Crystal & Space group & Case & Functional & Remark & Result & measured \\
\hline
HfZrMoIr & P4mm & - & LDA & - & DOS within ~0.2 eV of EF 0.849 states/eV per atom; mean Fermi velocity ⟨vF⟩ 3.233 10⁵ m/s & - \\
WTiSiC3 & P3m1 & - & HISS & - & DOS within ~0.2 eV of EF 0.264 states/eV per atom & - \\
211 MAX phase vanadium aluminum carbide & - & ε_biax = -1.5% in the (11-20) plane & LDA & - & DOS within ~0.2 eV of EF 0.528 states/eV per atom; energy relative to the unstrained structure 7.204 meV per atom; direction-averaged in-plane stress σip (positive for tension) -6.703 GPa & - \\
Hf1 Os4 Pt1 & F-43m & - & PBEsol & - & DOS within ~0.2 eV of EF 1.506 states/eV per atom & - \\
Sc3Zn2Ga & P-3m1 & +0.8% biaxial strain in the (0001) plane & r²SCAN+rVV10 & - & DOS within ~0.2 eV of EF 0.679 states/eV per atom & - \\
Ge (germanium) & - & - & LDA & - & DOS within ~0.2 eV of EF 0.019 states/eV per atom & - \\
As1 Ca2 Rh3 & R-3m & - & r²SCAN+rVV10 & - & DOS within ~0.2 eV of EF 0.479 states/eV per atom & - \\
Ag1 Ca3 Sn2 & P4/mmm & - & HSE06 & - & DOS within ~0.2 eV of EF 0.370 states/eV per atom & - \\
Ta3Mo & Cmmm & - & LDA & - & DOS within ~0.2 eV of EF 1.037 states/eV per atom & - \\
C1 Si1 Sn2 & R3m & - & r2SCAN & doubtful & DOS within ~0.2 eV of EF 0.345 states/eV per atom & - \\
D1a WNi4 & - & uniaxial strain ∥ [110]: +1.2% & MS-PBEl & - & DOS within ~0.2 eV of EF 0.908 states/eV per atom & - \\
ordered Si0.5Ge0.125Sn0.375 & R3 & - & LAK & - & DOS within ~0.2 eV of EF 0.221 states/eV per atom & - \\
Al1 Ir1 Zr1 & P6_3/mmc & - & HSE06 & - & DOS within ~0.2 eV of EF 0.379 states/eV per atom & - \\
TaWZr2C4 & Pmm2 & - & PBEsol & - & DOS within ~0.2 eV of EF 0.703 states/eV per atom; VRH shear modulus G 76.00 GPa; Young's modulus (Voigt–Reuss–Hill average) 207.5 GPa; νH 0.365; aggregate compressional wave velocity VP 5.875 km/s; polycrystalline transverse sound velocity 2.707 km/s & - \\
Al1 C2 Hf1 & P4/mmm & - & r2SCAN & - & DOS within ~0.2 eV of EF 0.582 states/eV per atom; mean Fermi velocity ⟨vF⟩ 4.580 10⁵ m/s & - \\
B2 iron monosilicide & - & ε_biax = +1% in the (111) plane & LAK & - & DOS within ~0.2 eV of EF 0.142 states/eV per atom; energy relative to the unstrained structure 2.381 meV per atom; direction-averaged in-plane stress σip (positive for tension) 3.919 GPa & - \\
La2 P1 Se1 & P4/mmm & in the unit cell of La2AsSe & HSE06 & - & DOS within ~0.2 eV of EF 0.298 states/eV per atom; mean Fermi velocity ⟨vF⟩ 8.285 10⁵ m/s & - \\
TaCoGe & P4/nmm & +1.5% uniaxial strain along [001] & PBEsol & - & DOS within ~0.2 eV of EF 0.439 states/eV per atom; energy relative to the unstrained structure 2.830 meV per atom; tension-positive uniaxial stress 4.473 GPa & - \\
Mg1 Pb1 Se4 Sn1 Zn1 & P2/m & in the unit cell of MgZnPbSnS4 & r2SCAN & - & DOS within ~0.2 eV of EF 0.052 states/eV per atom & - \\
Zr2ZnC & R-3m & - & PBEsol & - & DOS within ~0.2 eV of EF 0.338 states/eV per atom; mean Fermi velocity ⟨vF⟩ 4.545 10⁵ m/s; VRH shear modulus G 83.16 GPa; Young's modulus (Voigt–Reuss–Hill average) 202.7 GPa; c11 279.4 GPa; c12 64.08 GPa & - \\
tetrataenite (NiFe) & - & +2.4% [001]/[100] shear strain & HISS & doubtful: it relaxed to a cell whose proportions differ from the given one's by over 8% & DOS within ~0.2 eV of EF 0.171 states/eV per atom; DOS spin polarization near EF 16.91 %; maximum local spin moment 3.329 μB; energy relative to the unstrained structure -71.97 meV per atom; τ -1.079 GPa & unstrained Fe0.5Ni0.5 (alloy, Fm-3m): ordered moment = 2.6 μB (for Fe, neutron diffraction and magnetometry) \\
Rh1 Y1 & P6_3/mmc & - & optPBE-vdW & - & DOS within ~0.2 eV of EF 0.447 states/eV per atom; mean Fermi velocity ⟨vF⟩ 4.458 10⁵ m/s; ħω_p (directional average) 3.562 eV; ab-plane unscreened plasma frequency 3.493 eV; ωp ∥ c 3.698 eV; direction-averaged ρλ 19.32 10⁻¹⁶ Ω m² & - \\
La1 N2 Ti1 & P4/mmm & in the unit cell of LaMoN2 & PBEsol & - & DOS within ~0.2 eV of EF 0.507 states/eV per atom; mean Fermi velocity ⟨vF⟩ 2.742 10⁵ m/s; ħω_p (directional average) 3.066 eV; ab-plane unscreened plasma frequency 2.284 eV; ωp ∥ c 4.215 eV; direction-averaged ρλ 18.80 10⁻¹⁶ Ω m² & - \\
Ti2AgAl3 & P3m1 & - & r2SCAN & - & DOS within ~0.2 eV of EF 0.637 states/eV per atom & - \\